According to r²SCAN+D4, bismuth gallium telluride (BiGaTe) (R3̄m) has a density of 6.65 g/cc, a formation energy with respect to competing phases of 44 meV per atom and a total density of states (TDOS) at EF of 0.05 per eV per atom.
According to an independent-particle absorption spectrum (r²SCAN+rVV10, shifted to HSE06's gap), Ra3Ga2Se6 (C2/c) has a birefringence value (Δn) at λ = 589 nm of 0.086, a n(589 nm) of 2.48 and a calculated absorption onset offset E_onset − Eg of 0.25 eV.